RbHgScF6 (P312) (+2.4% uniaxial strain along [11-20]) was studied in PET-OMat-S+D3(BJ) (machine-learned potential), where its mean atomic volume equals 19.3 Å³ per atom.
trigonal Ti₃Ta₂NbC₆ (No. 164) was studied in rSCAN, where its mean atomic volume equals 10.6 Å³ per atom.